Simulation summary

MACE-MPA-0 (machine-learned potential) predicts that TiRu3Al2 [P-3m1, no. 164] (remark: without LO-TO splitting) has a highest optical phonon frequency at Γ of 314 cm⁻¹.